Simulation summary

Calculations on RhIn₂ [Fddd] with PET-MAD-S 1.6 (machine-learned potential) yield a ΔH_f of -0.43 eV atom⁻¹.
Calculations on IrSn [Pm-3m] with SCAN (remark: doubtful: it includes the strain energy of another functional's geometry) yield a ΔH_f of 0.24 eV atom⁻¹.
Calculations on Al₃BP₃Sb [Amm2] with LAK yield a ΔH_f of -0.40 eV atom⁻¹.
With LDA, we obtain for Li₂CdSiS₂Se₂ [C2] a ΔH_f of -0.99 eV atom⁻¹.
Calculations on KYZnCl₆ [P312] with GGA-PBEsol yield a ΔH_f of -1.88 eV atom⁻¹.
Calculations on Sb₄N₆Se [Pnnm] with SevenNet-0 (machine-learned potential) yield a ΔH_f of 0.82 eV atom⁻¹.
With r²SCAN, we obtain for Zr₄MoIr₃ [I4/mmm] a ΔH_f of -0.77 eV atom⁻¹.
With WC, we obtain for BaPt₃B [P4mm] (remark: doubtful: it includes the strain energy of another functional's geometry) a ΔH_f of -0.51 eV atom⁻¹.
Calculations on Th₂NAsO [P1] with HSE yield a ΔH_f of -2.44 eV atom⁻¹.
With HSE, we obtain for HHgOF [Pmn2₁] a ΔH_f of -1.04 eV atom⁻¹.
Calculations on Ti₂MoNi [Fm-3m] with WC (remark: doubtful: it includes the strain energy of another functional's geometry) yield a ΔH_f of -0.29 eV atom⁻¹.
Calculations on Ba2Al7Sn [P-4m2] with PET-OMat-S (machine-learned potential) yield a ΔH_f of -0.25 eV atom⁻¹.
With GGA-PBEsol, we obtain for AlGeNO₂ [Imma] a ΔH_f of -1.33 eV atom⁻¹.
Calculations on Nb₂Fe₃Mo [R-3m] with GGA-PBEsol yield a ΔH_f of -0.11 eV atom⁻¹.
With GGA-PBEsol, we obtain for TiMnFe₄ [F-43m] a ΔH_f of -0.13 eV atom⁻¹.
With HSE, we obtain for Sr₂AuBiO₆ [C2/m] a ΔH_f of -1.57 eV atom⁻¹.
Calculations on VNiCoGa [F-43m] with N12 yield a ΔH_f of -0.36 eV atom⁻¹.
Calculations on CaSc2FeS6 [R-3] with WC (remark: doubtful: it includes the strain energy of another functional's geometry) yield a ΔH_f of -1.38 eV atom⁻¹.
Calculations on InB4P3As2 [R3m] with r²SCAN (remark: doubtful: it includes the strain energy of another functional's geometry) yield a ΔH_f of -0.09 eV atom⁻¹.
With GGA-PBEsol, we obtain for LaSn₂NbO₆ [R-3] a ΔH_f of -2.33 eV atom⁻¹.
Calculations on LaScO₃ [Imma] with RPA@r2SCAN yield a ΔH_f of -3.79 eV atom⁻¹.
With PET-OMAD-S (machine-learned potential), we obtain for MnP-type PdGe a ΔH_f of -0.52 eV atom⁻¹.
Calculations on AgIn₃As₂Te₂ [P-4m2] with OFR2 yield a ΔH_f of -0.30 eV atom⁻¹.
With SOGGA, we obtain for In₅GaP₅Sb [Pmm2] a ΔH_f of -0.12 eV atom⁻¹.